Relaxed structures from a DFT study of these cases:
- the reaction Y(CF3COO)2* + CF3COOH(g) → Y(CF3COO)3* + H* (on O) at a top Y atom (originally bonded to 5 O) on bare bixbyite Y2O3(111)
- the reaction Y(CF3COO)3* + 3 H* (on O) → Y vacancy holding 3 H + Y(CF3COO)3(g) at a top Y atom (originally bonded to 5 O) on bare bixbyite Y2O3(111)
- the reaction Y* + 3 CF3COOH(g) → Y vacancy holding 3 H + Y(CF3COO)3(g) at a top Y atom (originally bonded to 5 O) on bare bixbyite Y2O3(111)
- the etch reaction 1/2 Y2O3(s) + 3 CF3COOH(g) → Y(CF3COO)3(g) + 1.5 H2O(g) of bulk Y2O3 (Ia-3)
- a top Y atom (originally bonded to 5 O) carrying 2 CF3COO (the surface has 2 H on its O atoms) on bare bixbyite Y2O3(111)
- a top Y atom (originally bonded to 5 O) carrying 3 CF3COO (the surface has 3 H on its O atoms) on bare bixbyite Y2O3(111)

They can include metastable forms and reference structures, such as a clean host or a free molecule. Learned potentials proposed many of the starting structures, and made any amorphous part.

A slab (6 C, 9 F, 3 H, 78 O and 48 Y atoms), relaxed in r2SCAN+rVV10 with the first 40 atoms held:
144
Lattice="14.9658 0 0 -7.4829 12.9608 0 0 0 27.5" pbc="T T F"
O -0.028 6.558 6
O -1.793 9.699 6
O 1.81 9.658 6
O 3.585 6.307 6.317
O -3.818 6.697 6.316
O 0.222 12.912 6.317
O 9.199 3.11 6.449
O 7.665 6.412 6.45
O 10.955 0.029 6.457
O 5.573 3.434 6.451
O 2.027 3.454 6.459
O 9.457 9.473 6.458
Y -0.003 8.639 6.75
Y 7.278 2.026 6.811
Y 9.565 5.29 6.811
Y 5.596 5.64 6.811
Y -1.866 5.791 6.893
Y 3.394 8.45 6.894
Y -1.538 11.675 6.894
Y 11.103 2.109 7.04
Y 3.754 2.286 7.041
Y 1.62 5.534 7.039
Y 7.582 8.562 7.041
Y -3.504 8.785 7.039
Y 1.873 11.597 7.039
Y 0.318 2.337 7.259
Y -5.621 11.512 7.259
Y 5.294 12.068 7.259
O 1.976 0.774 7.368
O 13.301 1.325 7.368
O 7.161 10.857 7.368
O 5.379 0.816 7.641
O 11.563 4.25 7.64
O 5.496 7.889 7.642
O -0.355 4.382 7.806
O 3.86 10.463 7.805
O -3.515 11.071 7.805
O -1.696 7.598 8.076
O 1.743 7.694 8.076
O -0.058 10.624 8.076
O 7.576 2.281 9.006
O 5.682 5.284 8.961
O 9.206 5.381 8.991
O 10.98 1.925 9.24
O 3.609 2.482 9.201
O 7.821 8.562 9.206
O 1.985 5.138 9.346
O -4.064 8.642 9.343
O -5.811 11.667 9.427
O 2.059 12.128 9.377
O 0.252 2.088 9.456
O 5.524 12.146 9.454
Y 2.143 0.885 9.807
Y 5.85 7.434 9.781
Y 7.204 10.66 9.841
Y 5.618 1.326 9.876
Y 13.081 1.376 9.905
Y 11.002 4.197 9.858
Y 0.006 4.316 9.987
Y 7.453 4.306 10.046
Y -3.739 10.801 9.99
Y 3.731 10.773 9.998
Y 9.091 1.153 10.234
Y 3.932 4.482 10.197
Y 1.838 7.265 10.208
Y 9.387 7.28 10.218
Y -2.127 7.758 10.176
Y 0.261 10.858 10.223
O -0.254 6.503 10.577
O -1.765 9.927 10.582
O 4.036 0.008 10.679
O -2.012 3.489 10.711
O 5.48 9.429 10.66
O 2.019 9.455 10.661
O 3.957 6.738 10.815
O -0.268 12.923 10.816
O 11.335 6.202 10.89
O 5.657 3.31 10.973
O 7.377 6.356 11.063
O 9.287 3.474 11.201
O 1.657 1.05 11.949
O 7.535 10.968 11.995
O 13.024 0.931 12.128
O -4.059 10.593 12.147
O 0.311 4.219 12.24
O 3.783 11.099 12.199
O 9.617 0.86 12.402
O 3.354 4.378 12.394
O 9.474 7.719 12.383
O -1.841 7.83 12.512
O 0.165 10.559 12.532
Y -0.278 6.299 12.75
O 1.662 7.335 12.726
O 7.129 2.05 12.788
Y -2.023 10.029 12.847
Y -1.562 3.154 12.935
Y 2.18 9.63 12.912
Y 5.655 9.887 12.871
Y 3.814 6.52 12.982
Y -3.951 12.825 12.97
Y -3.603 6.739 13.106
Y 0.035 12.751 13.11
Y 0.059 0.01 13.174
Y 1.868 2.844 13.16
Y 5.362 3.324 13.205
Y 7.579 6.719 13.199
Y 9.007 2.747 13.26
Y 9.173 9.885 13.291
Y 3.864 12.886 13.33
O -2.098 5.211 13.539
O 5.762 5.537 13.531
O 4.055 8.59 13.54
O -1.964 12.104 13.581
O 3.781 1.931 13.706
O 7.264 8.708 13.761
O -0.012 2.067 14.017
O 9.352 5.263 14.042
O -5.7 11.948 14.03
O 5.76 11.8 14.248
O 11.463 2.392 14.286
O -3.751 8.866 14.308
O 2.047 11.624 14.271
O 8.105 1.206 15.115
H 5.791 11.7 15.204
H 1.958 11.771 15.218
O 6.663 2.924 15.317
C 9.46 4.845 15.263
H -3.635 8.9 15.261
C 11.586 1.849 15.444
C 7.118 1.81 15.627
O 9.39 3.685 15.615
O 11.368 0.66 15.675
F 10.908 6.55 15.992
F 8.768 6.929 16.121
F 12.244 3.997 16.289
C 9.711 5.974 16.278
C 12.098 2.709 16.627
F -0.861 12.707 16.744
C 6.427 1.073 16.803
F 5.115 1.299 16.83
F 13.291 2.247 17.018
F 9.722 5.575 17.528
F 11.259 2.633 17.66
F 6.95 1.51 17.964

A molecule (6 C, 9 F, 6 O and 1 Y atoms), relaxed in r2SCAN+rVV10:
22
pbc="F F F"
Y 0.006 0.004 0.012
O 0.331 -0.06 2.278
C 0.002 1.155 2.36
C 0.008 1.801 3.762
F 1.238 1.726 4.284
F -0.834 1.139 4.564
F -0.36 3.076 3.716
O -0.325 1.843 1.358
O 0.857 1.096 -1.829
C 1.946 0.482 -1.676
C 3.096 0.717 -2.68
F 4.25 0.883 -2.032
F 2.872 1.783 -3.439
F 3.204 -0.359 -3.472
O 2.14 -0.347 -0.745
O -2.143 -0.353 -0.701
C -1.95 -1.599 -0.657
C -3.11 -2.521 -1.092
F -3.235 -2.457 -2.425
F -4.255 -2.119 -0.538
F -2.885 -3.783 -0.746
O -0.855 -2.108 -0.302
